First-principles data

lanthanum monosilicide in No. 63, (100)-oriented surface, thickness t = 6.9 Å
functional: r2SCAN
remark: doubtful: it includes the strain energy of another functional's geometry
surface energy γ: 1.32 J/m^2

In3GaAs2P2 in Amm2
functional: r2SCAN
Debye temperature Θ_D from the average sound velocity: 294.9 K

Li₆O₂ClBr in No. 123
functional: HSE06@PBE
computed maximum bandgap in the neighbourhood of the Fermi energy: 6.209 eV
computed HOMO-LUMO gap: 6.209 eV

tin dioxide in No. 154, (0001)-oriented surface, thickness t = 8.5 Å
functional: optB88-vdW
ionisation energy: 7.05 eV
lab value: SnO2 (P42/mnm): ionisation energy 8.6 eV